V_Al defect in the interface region of Al2O3 on Al0.25Ga0.75N(0001), 3.4 Å into Al0.25Ga0.75N from interface 1, Ga-polarity (0001) face of Al0.25Ga0.75N touching Al2O3, 4 bonds to N | r2SCAN (remark: one site in one model; one charge is only metastable; the defect moves or rebonds away from this site; the same calculation in HSE06 missed its lab check) | (+4/+3) charge transition level above the VBM of Al0.25Ga0.75N: -0.47 eV